{"compound": "trigonal B₄P₃Sb", "space_group": "P3m1", "system": "+0.5% axial strain in the [11̄00] direction", "method": "GGA-PBEsol", "remark": "without LO-TO splitting", "highest-frequency Γ mode without LO–TO splitting [cm⁻¹]": 789}
{"compound": "rhombohedral Cd₂O₆SbY", "space_group": "R3", "system": "+1.5% [0001]/[112̄0] shear strain", "method": "r²SCAN", "remark": "without LO-TO splitting", "highest-frequency Γ mode without LO–TO splitting [cm⁻¹]": 711}
{"compound": "rhombohedral Fe₃VZr₂", "space_group": "R3̄m", "method": "GGA-PBEsol", "remark": "without LO-TO splitting", "highest-frequency Γ mode without LO–TO splitting [cm⁻¹]": 328}
{"compound": "monoclinic As₂NbP₂V", "space_group": "Cm", "method": "r²SCAN", "remark": "without LO-TO splitting", "highest-frequency Γ mode without LO–TO splitting [cm⁻¹]": 370}
{"compound": "tetragonal Al₂As₃Ga", "space_group": "I4̄m2", "system": "at p = 3 GPa", "method": "GGA-PBEsol", "remark": "without LO-TO splitting", "highest-frequency Γ mode without LO–TO splitting [cm⁻¹]": 398}
{"compound": "Ag10InSn", "space_group": "C2/m", "method": "r²SCAN", "remark": "without LO-TO splitting", "highest-frequency Γ mode without LO–TO splitting [cm⁻¹]": 158}
{"compound": "Au2HPS4", "space_group": "P1", "system": "+3% biaxial strain in the (001) plane", "method": "r²SCAN", "remark": "without LO-TO splitting", "highest-frequency Γ mode without LO–TO splitting [cm⁻¹]": 2603}
{"compound": "AgCu2PS4", "space_group": "Pmn21", "system": "+1.6% uniaxial strain along [010]", "method": "GGA-PBEsol", "remark": "without LO-TO splitting", "highest-frequency Γ mode without LO–TO splitting [cm⁻¹]": 490}
{"compound": "vacancy-ordered double perovskite Br₆Cs₂Te", "method": "GGA-PBEsol", "remark": "without LO-TO splitting", "highest-frequency Γ mode without LO–TO splitting [cm⁻¹]": 193}
{"compound": "monoclinic fergusonite LuNbO₄", "system": "+2% biaxial strain parallel to (001), zero out-of-plane strain", "method": "HSE", "remark": "without LO-TO splitting", "highest-frequency Γ mode without LO–TO splitting [cm⁻¹]": 816}
{"compound": "ScZrTaO6", "space_group": "P42nm", "method": "MACE-MPA-0+D3(BJ) (machine-learned potential)", "remark": "without LO-TO splitting", "highest-frequency Γ mode without LO–TO splitting [cm⁻¹]": 808}
{"compound": "tetragonal ordered Na₀.₅K₁.₅S", "space_group": "P4̄m2", "method": "MACE-MPA-0 (machine-learned potential)", "remark": "without LO-TO splitting", "highest-frequency Γ mode without LO–TO splitting [cm⁻¹]": 189}
{"compound": "cubic ordered Mg₀.₇₅Hg₀.₂₅S", "space_group": "P4̄3m", "system": "(110)-plane biaxial strain: +1%", "method": "PBEsol+D4", "remark": "without LO-TO splitting", "highest-frequency Γ mode without LO–TO splitting [cm⁻¹]": 348}
{"compound": "tetragonal CaH₆Mg₂", "space_group": "P4/mmm", "system": "(110)-plane biaxial strain: +0.8%", "method": "GGA-PBEsol", "remark": "without LO-TO splitting", "highest-frequency Γ mode without LO–TO splitting [cm⁻¹]": 1683}
{"compound": "RuCu3", "space_group": "Cmmm", "method": "BEEF-vdW", "remark": "without LO-TO splitting", "highest-frequency Γ mode without LO–TO splitting [cm⁻¹]": 250}
{"compound": "SbSCl", "space_group": "C2/m", "method": "rVV10", "remark": "without LO-TO splitting", "highest-frequency Γ mode without LO–TO splitting [cm⁻¹]": 295}